Simulation summary

HSE06-D3(BJ) run on α-cristobalite SiO2(101) with a single-silanol density of 4.9 nm⁻², band of the bend of OH bonded to Si (mixed with the Si-O stretch of OH bonded to Si; the lower in wavenumber of 2 such; one mode per cell) at the reacting site after the step O-HfCl3* + H2O2 → O-HfCl2(OOH)* + HCl (earlier: HfCl4 binds at O-H and loses Cl as HCl), 1.6 nm² cell (remark: not checked against measurements; the product may have lower forms) finished: infrared intensity per cell for polarization perpendicular to the surface = 81 km/mol